{"formula": "PdPtGeSi", "sg": "Pm", "case": "2 + 2 superlattice", "xc": "DFT-LDA", "remark": "doubtful: it includes the strain energy of another functional's geometry", "energy of formation [eV/atom]": -0.6}
{"formula": "Mn3Cu3Sn2", "sg": "P-6m2", "case": "1 + 1 superlattice", "xc": "GGA-PBE", "energy of formation [eV/atom]": 0.1}
{"formula": "ordered Cs0.5Rb0.5CuS2", "sg": "Amm2", "case": "1 + 1 superlattice", "xc": "r²SCAN+D3(BJ)", "remark": "doubtful: it includes the strain energy of another functional's geometry", "energy of formation [eV/atom]": -0.7}
{"formula": "ordered NiGe0.5Si0.5", "sg": "Pmc21", "xc": "WC", "energy of formation [eV/atom]": -0.4}